crystal & symmetry & functional & remark & K/G & speed of sound (longitudinal) [km/s] & transverse sound velocity [km/s] & average acoustic velocity [km/s] & θ_D [K] & minimum lattice contribution to the thermal conductivity [W m⁻¹ K⁻¹] \\
\hline
tetragonal Ca₂Sc₂CBi₂ & I4/mmm, no. 139 & r2SCAN & metallic, and in good metals electrons carry most of the heat & 1.45 & 4.46 & 2.67 & 2.95 & 303 & 0.65 \\
Fe2NiAuN & P4/mmm & r2SCAN & metallic, and in good metals electrons carry most of the heat & 2.37 & 5.23 & 2.72 & 3.04 & 399 & 1.2 \\
Mg2Ag3 & I4/mmm & r2SCAN & metallic, and in good metals electrons carry most of the heat & 3.37 & 3.91 & 1.80 & 2.03 & 232 & 0.61 \\
cubic GdCr₂Al₂₀ & Fd3̄m, no. 227 & r2SCAN & metallic, and in good metals electrons carry most of the heat & 1.55 & 6.91 & 4.06 & 4.50 & 531 & 1.3 \\
SrPdAgGa2 & P4/nmm & r2SCAN & metallic, and in good metals electrons carry most of the heat & 3.63 & 3.63 & 1.63 & 1.84 & 199 & 0.50 \\
orthorhombic K₂CuBr₃ & Pnma, no. 62 & r²SCAN+rVV10 & - & 1.94 & 3.14 & 1.73 & 1.93 & 188 & 0.39 \\
cubic AgMg₃S₄ & Pm3̄m, no. 221 & r2SCAN & metallic, and in good metals electrons carry most of the heat & 1.70 & 6.42 & 3.69 & 4.09 & 467 & 1.1 \\
orthorhombic Tm₆Co₂Ga & Immm, no. 71 & r2SCAN & metallic, and in good metals electrons carry most of the heat & 1.83 & 3.34 & 1.88 & 2.09 & 220 & 0.49 \\
tetragonal NaSe₂ & I4̄2d, no. 122 & r²SCAN+rVV10 & - & 2.37 & 3.04 & 1.58 & 1.77 & 178 & 0.40 \\
orthorhombic Y₂NiIrGa₄ & Amm2, no. 38 & r2SCAN & metallic, and in good metals electrons carry most of the heat & 2.15 & 4.55 & 2.44 & 2.72 & 311 & 0.77 \\
hexagonal HfCrP & P6̄2m, no. 189 & r2SCAN & metallic, and in good metals electrons carry most of the heat & 1.49 & 5.66 & 3.37 & 3.73 & 453 & 1.1 \\
orthorhombic YPdGe & Imm2, no. 44 & r2SCAN & metallic, and in good metals electrons carry most of the heat & 2.10 & 4.82 & 2.60 & 2.90 & 321 & 0.77 \\